Calculated properties

formula	space group	theory	remark	highest phonon wavenumber at q = 0 (without LO–TO splitting) [cm⁻¹]
rhombohedral InGa7P8	R3m, #160	GGA-PBEsol	without LO-TO splitting	386